{"formula": "Ga-Zn-O in the amorphous phase (Ga:Zn at. ratio 1:2)", "case": "Zn atom (bonded to 4 O; 3.22 Å from the defect) at an O vacancy holding one H (charge +1; as H on metal; the missing O was bonded to 1 Ga and 3 Zn; nearest metals Zn at 1.8 Å, Zn at 1.9 Å, Zn at 2.8 Å, Ga at 3.0 Å and Zn at 3.2 Å)", "xc": "LAK on r2SCAN geometries", "remark": "such values missed their lab check; a learned potential made the glass; includes a lasting rearrangement of the glass", "⁶⁷Zn NQCC (C_Q) [MHz]": -16.4}
{"formula": "amorphous GeS2 network", "case": "reaction S-S + HBr → S-Br + H-S of one molecule with one S-S bond, single 2.05 Å S–S bond, a low-TS choice, attacked S linked to 1 S and 1 Ge, leaving S linked to 1 S and 1 Ge at an angle of 101° to the bond", "xc": "PBE0-D3(BJ) on r2SCAN+rVV10 geometries", "remark": "a learned potential made the glass", "calculated Eg (Γ point, unreacted cell without the molecule) [eV]": 2.79, "calculated Eg(Γ) of the cell in the reactant complex [eV]": 2.81, "calculated supercell band gap at Γ in the product state [eV]": 2.76}
{"formula": "S diffusion along the coincidence interface of Cu(111) with β-Si3N4(0001)", "case": "coincidence-site match of 9:1 surface cells, θ = 0°, Si3N4 strain -0.3%, -0.3%", "xc": "PBEsol", "remark": "the same calculation in r2SCAN missed its lab check; an idealized interface", "E_seg relative to the most stable bulk Cu site (negative = bound) [eV]": -0.78}
{"formula": "antiparallel bilayer of CdI2-type ZnBr2 on ZrS2 with AbC BaC stacking", "case": "stacking notation starts at the bottom, capitals mark anions, common in-plane lattice imposed on the layers", "xc": "HSE06 on r2SCAN+rVV10 geometries", "remark": "not checked against measurements", "calculated E_gap [eV]": 2.08}
{"formula": "anatase-phase TiO2 in which 1 La and 1 Sb replace Ti atoms in a cell of 16 formula units", "case": "most favorable arrangement found, P1 symmetry, no external stress", "xc": "r2SCAN+rVV10", "remark": "not checked against measurements; functionals give different space groups", "maximum atomic displacement of O relative to its ideal position [angstrom]": 0.80}
{"formula": "HI adsorbate on Al/Cu-terminated θ-phase CuAl2(101)", "xc": "rev-vdW-DF2", "remark": "some starts fell apart, so it may be short-lived", "ΔE_ZPE,ads [eV]": 0.02, "Bader charge on the adsorbate (net) [e]": -0.06, "work function change upon adsorption at one adsorbate per 1.41 nm² [eV]": -0.14, "harmonic ν_max of the adsorbate [1/cm]": 2052}
{"formula": "threefold-coordinated Ge with two Si and one Ge neighbours and an unpaired dangling bond, near SiO2 on relaxed Si0.5Ge0.5(001)", "case": "0.5 Å into the Si0.5Ge0.5 from interface 2, total charge 0, reaction: Ge-H → bare Ge + H in a nearby bond", "xc": "r2SCAN", "remark": "one path at one site in one model; the products have a lower arrangement; the same calculation in HSE06 missed its lab check", "reaction energy (negative = exothermic) [eV]": 1.89}
{"formula": "amorphous InGaZnO_x (In/Ga/Zn molar ratio 1/2/1)", "case": "Ga atom (bonded to 4 O at 1.82 to 1.92 Å), pristine structure from quench run 5", "xc": "LAK on r2SCAN geometries", "remark": "such values missed their lab check; a learned potential made the glass", "⁷¹Ga C_Q [MHz]": 22.4}